Calculated properties

At the r2SCAN+rVV10//rev-vdW-DF2 level, the reaction Al(N(CH3)2)(Cp)* → Al(N(CH3)2)* + (Cp)* on Al-terminated D023-ZrAl3(110) (remark: this method puts whole depositions too far uphill) shows an energy of reaction with all species adsorbed separately of 0.43 eV.
According to RPBE//rev-vdW-DF2, the surface reaction Zn(C2H5)2(ads) + WOCl4(ads) → Zn(C2H5)2Cl(ads) + WOCl3(ads) on W(110) (remark: this method puts whole depositions too far uphill; a bond is so stretched that an adsorbate may be little more than its pieces) has an energy of reaction with all species adsorbed separately of -0.17 eV.